Computed values

[r2SCAN+rVV10] β-Si3N4(10-10) surface with 4.5 NH2 groups and 4.5 NH groups per nm², etch step (*N)3SiF + HF(g) → (*N)2SiF2 + *NH (HF breaking the Si-N back bond, with a neighbouring group of the surface as the proton's relay), supercell cross-section 1.32 nm² (remark: charges from the smooth valence density): total Bader charge of the atoms that came from the gas (with the products adsorbed) = -0.42 e
[r2SCAN+rVV10] fluorinated β-Ga2O3(010), with 2.9 terminal F and 8.7 bridging F per nm², etch step *GaF2 + HCl(g) → *GaF2-Cl + H (on 1 O) (HCl splitting its H-Cl bond), at a site with one Ga that starts bonded to F at 1.75, F at 1.99, O at 1.87, O at 1.87 and O at 2.05 Å, 1.37 nm² cell (remark: the surface is metastable, as it has a lower form; charges from the smooth valence density): total Bader charge of the atoms that came from the gas (at the transition state) = 0.02 e, total Bader charge of the atoms that came from the gas (with the products adsorbed) = 0.10 e
[r2SCAN+rVV10] adsorbate-free AlN(10-10), etch step NF3(g) → 3 F (each on 1 Al) + N (on 1 Al and 1 N), with the surface's Al-N formed, and Al-N, Al-N and Al-N parted (NF3 breaking its N-F bond), supercell cross-section 0.93 nm² (remark: crowded by its periodic images; charges from the smooth valence density): total Bader charge of the atoms that came from the gas (with the products adsorbed) = -2.91 e
[r2SCAN+rVV10] fluorinated wurtzite ZnO(0001) (5.6 bridging F nm⁻²), etch step *ZnF + HF(g) → *ZnF-F + H (on 1 O), where F is shared with Zn and Zn (HF splitting its H-F bond), site Zn initially bonded to O (1.93 Å), O (1.93 Å), O (1.94 Å) and F (2.07 Å), 1.08 nm² cell (remark: the polar slab has an unscreened field; charges from the smooth valence density): total Bader charge of the atoms that came from the gas (at the transition state) = -0.11 e, total Bader charge of the atoms that came from the gas (with the products adsorbed) = -0.17 e
[r2SCAN+rVV10] bare hexagonal La2O3(0001), etch step Cl2(g) → Cl (on 1 La) + Cl (on 2 La and 1 O) (Cl2 breaking its Cl-Cl bond), supercell cross-section 1.20 nm² (remark: the molecule's bond ends only stretched, and its full parting wasn't followed; charges from the smooth valence density): total Bader charge of the atoms that came from the gas (with the products adsorbed) = -0.53 e
[r2SCAN+rVV10] α-cristobalite SiO2(101) with a surface F concentration of 4.9 × 10¹⁴ atoms/cm², etch step (*O)2SiF2 + Cl2(g) → (*O)SiClF2 + *OCl (Cl2 breaking the Si-O back bond; once the site has reacted with 1 HF), supercell cross-section 1.63 nm² (remark: charges from the smooth valence density): total Bader charge of the atoms that came from the gas (with the products adsorbed) = -0.49 e
[r2SCAN+rVV10] bare monoclinic HfO2(-111), reaction GaMe3 → GaMe2* + Me* (dissociative adsorption), 1.31 nm² cell (remark: charges from the smooth valence density): total Bader charge of the atoms that came from the gas (with the products adsorbed) = 0.10 e